Calculated properties

With rev-vdW-DF2, we obtain for HN(CH3)2* dissociation to N(CH3)2* + H* at the (111) surface of platinum (remark: not checked against measurements) a reaction energy with each species adsorbed separately of 0.65 eV. With r²SCAN+rVV10, we obtain for the etch step (*O)SiCl3 + HCl(g) + H2O(g) → *OH + H2O(g) + SiCl4(g) (HCl breaking the last Si-O back bond, with H2O as the proton's relay; once the site has reacted with 2 HCl) on α-cristobalite SiO2(101) surface with 4.9 single silanols/nm² (supercell cross-section 1.63 nm²) (remark: not checked against measurements) an overall reaction energy (isolated reactants to isolated products) of 0.54 eV, a reaction energy from separated reactants to separated products at the most favorable site found of 0.45 eV, a reaction energy ΔEr (free reactants to adsorbed products, desorption excluded) of -0.59 eV and an energy required to desorb both gaseous products of 1.13 eV.